compound, symmetry, system, method, remark, result, measured
Ga₃F₈, No. 139, -, DFT-r2SCAN, -, electronic dielectric permittivity ε_el (r2SCAN meta-GGA) 1.94, -
BiSeS, No. 36, (023) facet, r2SCAN+rVV10, may be polar, surface energy σ 0.47 J/m², -
Tl₂Hf₂O₅, No. 2, -, DFT-r2SCAN, -, net magnetization 0.00 μB per atom, -
SrHf(BO3)2, R-3c, (10-14) surface, band alignment in G0W0 (on r2SCAN's bands), -, G0W0 ionization potential of the most stable surface 9.47 eV; G0W0 electron affinity of the most stable surface 1.22 eV, -
Sc₄Sn₃O₁₂, No. 2, -, DFT-HSE06, -, computed energy band gap 4.51 eV, -
Mg₂Be₆Te₃Se₅, No. 6, start: r²SCAN, G0W0 from r2SCAN, -, "smallest direct quasiparticle gap from G0W0 on top of r2SCAN 4.20 eV; energy difference between the lowest direct and fundamental quasiparticle gaps (G₀W₀, r²SCAN starting point) 0.00 eV", -
Ge₂S₃, No. 62, -, r2SCAN+rVV10, -, shear modulus G 18 GPa; Young modulus 46 GPa, "Ge2S3 (amorphous): shear modulus 10.46 GPa (glass, listed for glass transition range)"
Co₂B, No. 180, "double counting: fixed, kelvin: 600", "r2SCAN+DMFT at 600 K with a fixed double counting, paramagnetic", -, DMFT gap in the paramagnetic phase 0.0 eV, "Co2B (I4/mcm): band gap 0 eV (a metal, no gap)"
HfCo₃Be₂, No. 191, -, "the learned potential PET-OMATPES, at its own relaxed structure and not DFT's", -, "equilibrium volume predicted by a machine-learned interatomic potential 11.05 Å3/atom; MLIP formation energy (MLIP-relaxed structures) -0.265 eV per atom; ML-potential decomposition energy (negative if stable, all structures relaxed with the same potential) 58 meV atom⁻¹", -
K₂₄Mg₃InI₃₂, No. 225, -, DFT-HSE06, -, computed band gap with SOC 1.05 eV, -
CaSnO₃, No. 62, -, r2SCAN+rVV10, -, splitting between the lowest and next conduction bands at the conduction band minimum 2.67 eV; closest approach in energy of the top valence band to the next lower band around the VBM 0.00 eV; lowest hole effective mass in any crystal direction 2.97 mₑ; largest principal effective mass of holes 5.18 mₑ; depth of the highest opposite-spin valence state below the valence band maximum 0.00 eV; energy separation to the next band at the valence band maximum 0.00 eV, -
TiTe3, P21/m, -, r2SCAN+D4, -, volume per atom 27.5 Å3/atom, -
La₂Pt₂In, No. 127, (100) facet, r2SCAN+rVV10, -, surface energy σ 1.25 J/m², -
BiIn2O3F3, P21/c, (131) surface, DFT-r2SCAN, -, surface energy σ 0.57 J/m², -
Li₁₂O₄ICl₃, No. 229, -, DFT-r2SCAN, -, ρ 2.61 g/cm3; energy above the convex hull of competing phases 62 meV atom⁻¹; E_coh per atom 3.66 eV per atom, -
TaW, No. 227, -, DFT-r2SCAN, -, ρ 18.07 g/cm3; energy above the convex hull of competing phases 39 meV atom⁻¹; E_coh per atom 8.03 eV per atom; electronic DOS g(E_F) 0.73 per eV per atom, -
RbCdCl₃, No. 62, (012) facet, r2SCAN+rVV10, -, surface energy σ 0.40 J/m², -
Rh₂Ir₂Si₃As, No. 14, (100) facet, DFT-r2SCAN, -, E_vac − E_F 5.03 eV, -
Cr₂FeC₂, No. 63, -, DFT-r2SCAN, -, ρ 6.78 g/cm3; energy above the convex hull of competing phases 149 meV atom⁻¹; E_coh per atom 5.23 eV per atom; electronic DOS g(E_F) 0.58 per eV per atom, -
K₂Ba₅Mg₄Mn₈As₁₂, No. 139, -, r2SCAN+rVV10, -, bulk elastic modulus 45 GPa, -
CsNO₂, No. 152, -, DFT-r2SCAN, -, ρ 3.70 g/cm3; energy above the convex hull of competing phases -3 meV atom⁻¹; E_coh per atom 3.78 eV per atom, "CsNO2 (cubic, Pm-3m): density 3.5 g/cm³"
ZrGa₃, No. 139, (100) facet, DFT-r2SCAN, -, E_vac − E_F 4.12 eV, -
BaLuGaO₄, No. 62, -, "an estimate of Ce³⁺'s light (r2SCAN+U ΔSCF and a learned potential's force constants, scaled to measurement)", -, predicted energy of the 5d–4f luminescence of Ce³⁺ 2.14 eV, -
KBiWMoO8, I-4, (114) surface, r2SCAN+rVV10, -, surface energy σ 0.52 J/m², -